DFT results

Crystal, Symmetry, Case, Functional, Remark, Result
marcasite-type FeSe2, No. 58, (100) plane strained biaxially by -2.4%, PBEsol, -, strain energy per atom 18.23 meV/atom; average in-plane stress (tensile positive) -7.803 GPa
zinc blende Si0.5Ge0.5, -, (001) plane strained biaxially by -2.4%, PBEsol, -, strain energy per atom 12.25 meV/atom; average in-plane stress (tensile positive) -3.912 GPa
beta′-CdAg, -, "ε_[111] = +2.4%, uniaxial", PBEsol, doubtful, strain energy per atom 2.965 meV/atom
layered RhLiO2, -, "ε_[11-20] = +1.6%, uniaxial", PW91, -, strain energy per atom 1.421 meV/atom; σ_uniaxial (tensile > 0) 3.008 GPa
L10 AlTi, -, (001) plane strained biaxially by +3%, PBEsol, doubtful, strain energy per atom 12.81 meV/atom
zinc-blende ZnS, F-43m, +1.5% uniaxial strain along [001], PET-OMat-S (machine-learned potential), -, strain energy per atom 0.904 meV/atom; σ_uniaxial (tensile > 0) 0.935 GPa
fluorite-type BaF2, -, "ε_[110] = -1.5%, uniaxial", PBEsol, -, strain energy per atom 0.942 meV/atom; σ_uniaxial (tensile > 0) -1.002 GPa
Si2CSn, No. 42, "ε_[001] = -1%, uniaxial", r2SCAN, -, strain energy per atom 0.949 meV/atom; σ_uniaxial (tensile > 0) -1.577 GPa
chalcopyrite-type LiPN2, -, "ε_[100] = -1%, uniaxial", MACE-MPA-0 (machine-learned potential), -, strain energy per atom 0.520 meV/atom; σ_uniaxial (tensile > 0) -1.731 GPa
MgZnO2, R-3m, -0.8% uniaxial strain along [1-100], LDA, -, strain energy per atom 0.532 meV/atom; σ_uniaxial (tensile > 0) -2.342 GPa
fcc Ca, Fm-3m, -4.5% biaxial strain in the (001) plane, MEAM (force field), -, strain energy per atom 12.89 meV/atom; average in-plane stress (tensile positive) -1.175 GPa
Al3P2Sb, No. 119, "ε_biax = +1.6% in the (001) plane, all other strains zero", PBE+D3, -, strain energy per atom 5.810 meV/atom; average in-plane stress (tensile positive) 2.411 GPa
cubic TiC, -, (001) plane strained biaxially by -1.2%, GFN1-xTB (tight binding), -, strain energy per atom 4.484 meV/atom; average in-plane stress (tensile positive) -6.410 GPa
InBPSb, No. 160, "ε_biax = +3% in the (0001) plane, all other strains zero", PET-MAD-S 1.6 (machine-learned potential), -, strain energy per atom 19.65 meV/atom; average in-plane stress (tensile positive) 4.574 GPa
c-BN, -, "ε_biax = -4.5% in the (001) plane, all other strains zero", GFN1-xTB (tight binding), -, strain energy per atom 78.87 meV/atom; average in-plane stress (tensile positive) -52.45 GPa
MgCN2, No. 166, (0001) plane strained biaxially by +2.4%, MACE-MPA-0 (machine-learned potential), -, strain energy per atom 8.627 meV/atom; average in-plane stress (tensile positive) 4.718 GPa
antifluorite Be2C, -, "ε_biax = +3% in the (001) plane, all other strains zero", PBEsol, -, strain energy per atom 21.10 meV/atom; average in-plane stress (tensile positive) 15.93 GPa
rock salt LaSb, No. 225, "ε_biax = -3% in the (001) plane, all other strains zero", PET-OMat-S (machine-learned potential), -, strain energy per atom 29.90 meV/atom; average in-plane stress (tensile positive) -4.967 GPa
rock salt SrO, No. 225, (001) plane strained biaxially by +2.25%, PET-OMAD-S (machine-learned potential), -, strain energy per atom 9.590 meV/atom; average in-plane stress (tensile positive) 3.839 GPa
wurtzite BP, No. 186, (0001) plane strained biaxially by +2%, GFN1-xTB (tight binding), -, strain energy per atom 12.21 meV/atom; average in-plane stress (tensile positive) 7.846 GPa
Ag, Fm-3m, -2% biaxial strain in the (001) plane, r2SCAN, doubtful, strain energy per atom 2.478 meV/atom
FeAs2, No. 58, "ε_[100] = -3%, uniaxial", PBEsol, -, strain energy per atom 11.95 meV/atom; σ_uniaxial (tensile > 0) -8.584 GPa
AlB3N4, No. 115, (100) plane strained biaxially by -1.5%, MACE-MPA-0 (machine-learned potential), -, strain energy per atom 7.192 meV/atom; average in-plane stress (tensile positive) -11.24 GPa
Al, Fm-3m, -1.5% biaxial strain in the (001) plane, EAM (force field), -, strain energy per atom 2.576 meV/atom; average in-plane stress (tensile positive) -1.670 GPa